Compound	Symmetry	System	Method	Computed minimum vertical band gap [eV]
La2NbO8Ta	P2	-1% strain applied along the [001] axis	AM05	3.640
CdO2Sn	P4mm	-	HSE06@PBE	1.457